First-principles data

According to PBEsol ΔSCF on r2SCAN geometries, the Nb_Hf–La_Hf center in m-HfO2 (charge 0, atom: Nb with 7 O at 1.87 to 2.24 Å, part of the defect) (remark: such values missed their lab check, which had only other elements) has a Nb 3d core-level binding energy shift relative to substitutional Nb on the Hf site in charge state +1 of -0.32 eV.

According to r2SCAN ΔSCF, the Nb_Zr–Hf_Zr center in m-ZrO2 (charge +1, atom: Nb with 7 O at 1.92 to 2.28 Å, part of the defect) (remark: such values missed their lab check, which had only other elements) has a Nb 3d core-level binding energy shift relative to substitutional Nb on the Zr site in charge state +1 of -0.01 eV, a Nb 3d initial-state CLS vs. Nb_Zr (q = +1) of -0.01 eV and a final-state component of the Nb 3d CLS (vs. Nb_Zr with q = +1) of 0.00 eV.